compound, space group, case, theory, work function Φ [eV]
InGa3, -, "(100) film, about 8 Å thick ({110} on the underlying tetragonal axes), with Sn for the outermost Ga", AM05, 3.92
GaPt6Ba2As(11-20) slab, "R-3m, rhombohedral", 13.4 Å film, DFT-HSE06, 4.25
BaSbAs, P3m1, "(11-20) surface, 9.6 Å film", DFT (LDA), 3.69
Cu5Pd4(110) slab, "I4/mmm, tetragonal", 11.3 Å film, r2SCAN+rVV10, 4.87
V8Au, I4/mmm, "(101) surface, 8.7 Å film", DFT-r2SCAN, 3.72
WRb2F4Cl2(010) slab, "C2/m, monoclinic", 6.2 Å film, DFT-PBEsol, 2.42
CrSnO4, I-4m2, "(100) surface, 5.7 Å film", DFT-PBEsol, 5.01
cobalt distannide(101) slab, "I4/mcm, tetragonal", 8.2 Å film, DFT-PBEsol, 4.36